Calculated properties

## LiEuAs (Pnma)
r2SCAN meta-GGA results
magnetization M: 2.33 μ_B/atom

## Cd2AgTlSe4 (I-4)
r2SCAN meta-GGA results
magnetization M: 0.00 μ_B/atom

## Y12Co35GaB24 (Cmmm)
r2SCAN meta-GGA results
remark: the magnetic order is undecided
magnetization M: 0.05 μ_B/atom

## LuGdRb2O4 (P2/m)
r2SCAN+rVV10 results
magnetization M: 0.00 μ_B/atom

## Ge (I-43m)
r2SCAN+rVV10 results
magnetization M: 0.00 μ_B/atom

## bixbyite-type Bi2O3
HSE06 hybrid DFT results
magnetization M: 0.00 μ_B/atom

## NbAlCa2O6 (R3)
r2SCAN meta-GGA results
magnetization M: 0.00 μ_B/atom

## K7AgV8Te8O48 (P-3)
r2SCAN meta-GGA results
magnetization M: 0.00 μ_B/atom